First-principles data

## cyclo[CCH(O)CH2CH2CHCH]* + O* → cyclo[CCH(O)CH2CHCHCH]* + OH* on Ru(10-11)
rev-vdW-DF2 results
C-H distance in the transition state (breaking bond): 1.45 Å
H-O distance in the transition state (forming bond): 1.17 Å
magnitude of the transition state's imaginary frequency (rigid slab): 1225 cm-1
net Bader charge on the adsorbate in the transition state: -1.45 e
zero-point correction to the forward barrier: -0.09 eV